Calculated properties

orthorhombic vanadium oxide (V<sub>7</sub>O<sub>8</sub>) (Amm2)
functional: r²SCAN+U
maximum local moment m<sub>max</sub>: 2.18 μB
J<sub>s</sub>: 0.00 T
lowest energy among non-FM spin configurations, referenced to FM: -219.4 meV per magnetic atom

triclinic Ga<sub>2</sub>(NH<sub>2</sub>)F<sub>5</sub> (P1)
functional: r²SCAN+rVV10
density ρ: 4.34 g/cc
cohesive energy per atom: 4.14 eV atom⁻¹

CsNaBe2F6 (P21)
functional: r2SCAN
bulk modulus B<sub>0</sub>: 22 GPa

GdHfRu6B4 (Pmmm)
functional: r2SCAN
maximum local moment m<sub>max</sub>: 7.10 μB
J<sub>s</sub>: 0.49 T
magnitude of the spin polarisation P at the Fermi energy: 4 %
lowest energy among non-FM spin configurations, referenced to FM: 4 meV per magnetic atom

I-copper tungsten selenide
functional: an optimally tuned hybrid with spin-orbit coupling
calculated bandgap: 2.26 eV

CrFe2As (Cmcm), double counting: fixed, kelvin: 600
functional: PBEsol+DMFT at 600 K with a fixed double counting, paramagnetic
paramagnetic DMFT band gap: 0.0 eV
maximum persistent local moment μ<sub>loc</sub> (one Cartesian component, paramagnetic DMFT): 3.2 μB
largest DMFT instantaneous local moment m<sub>inst</sub> along the spin quantisation axis: 3.49 μB

TlCu(CN)2 (P4/mmm)
functional: HSE06
total magnetic moment per atom: 0.00 μB per atom

RbAgTe (P4/nmm)
functional: r²SCAN+rVV10
formation energy from the elements: -0.72 eV atom⁻¹

tetragonal Co<sub>2</sub>Si<sub>5</sub>O<sub>12</sub> (I-4)
functional: r²SCAN+U
formation energy from the elements: -2.67 eV atom⁻¹

tetragonal barium gallium rhodium fluoride (Ba<sub>2</sub>Ga<sub>2</sub>Rh<sub>2</sub>F<sub>3</sub>) (P4/nmm)
functional: r2SCAN
average volume per atom: 19.0 A^3/atom

tetragonal manganese vanadium fluoride (Mn<sub>2</sub>VF<sub>6</sub>) (P4<sub>2</sub>/m)
functional: r²SCAN+U
total magnetic moment per atom: 0.00 μB per atom

tetragonal Pd-Pt-In compound Pd<sub>3</sub>Pt<sub>2</sub>In<sub>6</sub> (P4/mmm)
functional: PBE
formation energy from the elements: -0.45 eV atom⁻¹